Crystal  Method  Remark  Result
orthorhombic RuGa₂(111) on a zircon-type CaCrO₄(101) substrate  r²SCAN+rVV10  -  work of separation 1.02 J/m²; shortest distance across 1.86 Å; interface dipole 1.08 eV
Na(110)–PtSi(111) interface  r²SCAN+rVV10  -  work of separation 1.67 J/m²; work of adhesion (at most twice the metal's surface energy) 0.53 J/m²; contact angle 0 degrees; spacing 1.82 Å
a-HfSiO₄ covered by Cu  r2SCAN  a learned potential made the glass; this method failed a lab check: effective work function on HfO₂  effective work function 4.495 eV
C15 ZrW₂(111) on a cubic Fe₄N(111) substrate  r²SCAN+rVV10  -  work of separation 5.11 J/m²; shortest distance across 2.06 Å; contact potential -0.56 eV
GaN/In0.0625Al0.8125Ga0.125N on GaN(0001)  HSE06 + SOC  this method failed a lab check: barrier for holes  hole barrier from the first layer into the second 0.462 eV
amorphous Lu0.6Sc0.4O1.5 on 4H-SiC  dielectric-dependent PBE0  a learned potential made the glass  theoretical insulator gap 5.763 eV
tetragonal MoSi₂(001) on an orthorhombic Te₂SO₇(010) substrate  r²SCAN+rVV10  -  shortest distance across 1.79 Å; interface dipole -0.11 eV
a-Al₂O₃ covered by largely disordered VZr, with 7 interfacial O atoms per nm²  r2SCAN  a learned potential made the glass; this method failed its lab check  effective work function 3.866 eV
Cu₂WS₄/InSe heterobilayer  r²SCAN+rVV10 with HSE06 band edges  this method failed a lab check: barrier for holes  hole barrier from the lower sheet into the upper -0.124 eV
cubic V₃Si(110)/rhombohedral RbTmS₂(10-11) interface  r²SCAN+rVV10 with HSE06 band edges  this method failed a lab check: a barrier's change between two metals on one substrate; 4f levels left out  electron barrier 0.49 eV; hole barrier 2.69 eV
Cd₀.₀₆₂₅Mg₀.₉₃₇₅S₀.₆₂₅Te₀.₃₇₅–Hg₀.₁₂₅Zn₀.₈₇₅Se₀.₇₅Te₀.₂₅ heterointerface on a (001) InP substrate  HSE06 + SOC  -  electron barrier from the first layer into the second -0.752 eV; hole barrier from the first layer into the second -0.423 eV; theoretical first layer's gap 2.626 eV; theoretical second layer's gap 1.451 eV
wurtzite-derived Mg₂PN₃(100) on a tetragonal Sr₃SiO₅(110) substrate  r²SCAN+rVV10  -  work of separation 1.46 J/m²; shortest distance across 1.94 Å; interface dipole 1.81 eV